Calculated properties

According to r2SCAN+rVV10, a freestanding (110)-oriented cubic fluorite CeO2 (Fm-3m) film 8 cation layers thick (without adsorbed species) (remark: not checked against measurements) has a surface stress along the cell's 5.43 Å edge (positive if tensile) of -0.63 N/m, a surface stress perpendicular to the cell's 5.43 Å edge (positive if tensile) of 3.52 N/m and a magnitude of the shear surface stress along the cell's 5.43 Å edge of 0.01 N/m.